| Formula | Space group | Case | Method | Computed E$_{gap}$ [eV] |
|---|---|---|---|---|
| NbNBr | Pmn2$_{1}$, No. 31 | +0.5% uniaxial strain along [100] | DFT (LDA) | 0.0 |